Calculated properties

* Sc2ZnGa [Fm-3m], (110) surface, 4.7 Å film: r2SCAN meta-GGA γ$_{surf}$ 1.4 J m⁻²
* NiSnSb (0001) surface [R$\bar{3}$m, #166], film thickness 7.0 Å: rMS-RPBEl γ$_{surf}$ 0.4 J m⁻²
* Ti4InSiC2 (11-20) [P-6m2, #187], 7.7 Å thick film: r2SCAN+SOC (remark: doubtful: it includes the strain energy of another functional's geometry) γ$_{surf}$ 2.4 J m⁻²
* ScRh$_{4}$Ga$_{3}$ (10$\bar{1}$0) surface [R$\bar{3}$m, #166], film thickness 6.2 Å: HSE06 hybrid DFT (remark: doubtful: it includes the strain energy of another functional's geometry) γ$_{surf}$ 1.9 J m⁻²